Computed values

r²SCAN run on rock-salt TaC (Fm-3m) finished: density of states within about 0.2 eV of the Fermi energy = 0.295 states/eV per atom, mean Fermi speed = 10.19 10⁵ m/s
rMS-RPBEl run on tetragonal LaMnIn₅ (P4/mmm), +1% biaxial strain in the (100) plane, other dimensions held finished: density of states within about 0.2 eV of the Fermi energy = 0.546 states/eV per atom, electron spin polarization in an energy window around EF = -16.29 %, largest local spin magnetic moment μ_spin = 3.431 μB
r²SCAN+rVV10 run on C54 titanium digermanide (Fddd) finished: density of states within about 0.2 eV of the Fermi energy = 0.331 states/eV per atom
LDA run on hexagonal NbVRh₆ (P6̄m2) finished: density of states within about 0.2 eV of the Fermi energy = 0.632 states/eV per atom
PBEsol run on Ca4CuO5 (I4/m), on the lattice of Ca4AgO5 finished: density of states within about 0.2 eV of the Fermi energy = 0.354 states/eV per atom, electron spin polarization in an energy window around EF = -82.05 %, largest local spin magnetic moment μ_spin = 0.529 μB
PBEsol run on hexagonal LaCu₃Al₂ (P6/mmm) (remark: doubtful) finished: density of states within about 0.2 eV of the Fermi energy = 0.445 states/eV per atom
r²SCAN run on tetragonal AgCu₃Bi₃ (I4mm) finished: density of states within about 0.2 eV of the Fermi energy = 0.380 states/eV per atom
r²SCAN+rVV10 run on cubic MgMnCoPt (F4̄3m), on the lattice of MgMnRhPt finished: density of states within about 0.2 eV of the Fermi energy = 0.792 states/eV per atom, mean Fermi speed = 2.956 10⁵ m/s, electron spin polarization in an energy window around EF = -57.98 %, largest local spin magnetic moment μ_spin = 3.833 μB
HSE06 run on orthorhombic ZrNbCN (Pmma), +0.5% biaxial strain in the (001) plane finished: density of states within about 0.2 eV of the Fermi energy = 0.166 states/eV per atom
r²SCAN run on cubic lanthanum bismuthide (LaBi) (Pm3̄m) finished: density of states within about 0.2 eV of the Fermi energy = 0.630 states/eV per atom, mean Fermi speed = 3.544 10⁵ m/s
PBEsol run on orthorhombic NbWRu₂Rh₂ (Imm2) finished: density of states within about 0.2 eV of the Fermi energy = 1.277 states/eV per atom
r²SCAN-L run on body-centered cubic rhodium (remark: doubtful) finished: density of states within about 0.2 eV of the Fermi energy = 1.807 states/eV per atom, largest local spin magnetic moment μ_spin = 0.589 μB
HSE06 run on tetragonal Y₅CoHg₄ (P4/mmm) finished: density of states within about 0.2 eV of the Fermi energy = 0.511 states/eV per atom, electron spin polarization in an energy window around EF = 0.33 %, largest local spin magnetic moment μ_spin = 1.819 μB
HSE06 run on cubic Ba₄Pd (Pm3̄m) finished: density of states within about 0.2 eV of the Fermi energy = 0.713 states/eV per atom, GH = 8.03 GPa, modulus of elasticity (Hill average) = 20.21 GPa, elastic stiffness constant C11 = 23.81 GPa, elastic stiffness constant C12 = 9.02 GPa, elastic stiffness constant C44 = 8.48 GPa
PBEsol run on orthorhombic LaNiO₃ (Imma), -4.5% biaxial strain in the (001) plane, other dimensions held finished: density of states within about 0.2 eV of the Fermi energy = 0.276 states/eV per atom, strain energy = 70.31 meV/atom, half-trace of the in-plane stress tensor (compression negative) = -25.39 GPa
optB88-vdW run on tetragonal IrCo₃Al₄ (P4/mmm) finished: density of states within about 0.2 eV of the Fermi energy = 0.493 states/eV per atom